According to WC, lead tin mercury sulfide (Pb2Sn2HgS5) (Cm, monoclinic) (remark: doubtful: it includes the strain energy of another functional's geometry) has an enthalpy of formation of -0.42 eV/atom.
At the PBEsol level, BaCuBi intermetallic (P-6m2, hexagonal) shows an enthalpy of formation of -0.55 eV/atom.
At the MACE-MPA-0 (machine-learned potential) level, NbSi (P213) shows an enthalpy of formation of -0.54 eV/atom.
According to r2SCAN, ZrPt2SSe5 (P3m1, trigonal) (remark: doubtful: it includes the strain energy of another functional's geometry) has an enthalpy of formation of -0.81 eV/atom.